Calculated properties

V_Si near the interface of SiO2 on the polar faces of 4H-SiC, model 3, distance 5.8 Å into the 4H-SiC layer from interface 1, 4H-SiC Si-face (0001) / SiO2, site with 4 bonds to C by hybrid DFT (HSE06) (remark: one site in one model; the defect moves or rebonds away from this site; includes a wider rearrangement of the stack; this method missed its lab check) -> effective correlation energy U (charge +1) 0.72 eV, effective correlation energy U (charge 0) 0.26 eV
gallium vacancy near the heterointerface of pseudomorphic Al0.5Ga0.5N grown on GaN(0001), GaN side of interface 1, the Ga-face (0001) of GaN facing Al0.5Ga0.5N, 6.2 Å in, 4 N neighbours by TASK (remark: one site in one model; a broken-symmetry spin state; the same calculation in HSE06 missed its lab check) -> effective correlation energy U (charge 0) 0.80 eV
regular O atom (as a self-trapping site) near the interface of amorphous HfO2 on amorphous InGaZn4O7, a-HfO2 side, 3.6 Å from interface 2, site with 3 Hf nearest neighbors by hybrid DFT (HSE06) (remark: one site in one model; not converged with the cell's size; this method missed its lab check) -> effective correlation energy U (charge +1) 0.06 eV